Simulation summary

At the r2SCAN meta-GGA level, Ag2HfF7 (C2/c) shows a 300 K effective density of valence-band states NV of 2e+20 cm^-3, a splitting between the top valence band and the next same-spin band of 0.00 eV and an absolute energy difference between the majority- and minority-spin VBMs of 0.16 eV.

According to r2SCAN meta-GGA, La3Mg7Pt4 (C2/m) has a real relative permittivity (n² − k²) at 633 nm of -9.4 and an imaginary part of the dielectric function at 633 nm of 15.